Calculated properties

We ran r²SCAN+rVV10 on the (001) surface of CsIn2GaTh3Te3 (C2/m) and found that its surface energy per unit area is 0.28 J/m^2. We ran DFT (r2SCAN) on a (1 0 0)-oriented surface of cubic MnTi3N4 (Pm-3m) and found that its surface energy per unit area is 1.26 J/m^2. When a (1 0 0)-oriented surface of tetragonal K2Nb5O9 (P4/mmm) is calculated with DFT (r2SCAN), the surface energy per unit area is 1.13 J/m^2. When the (10-11) surface of Eu2Pd3Ag14 (R-3m) is calculated with DFT (r2SCAN), the surface energy per unit area is 0.98 J/m^2.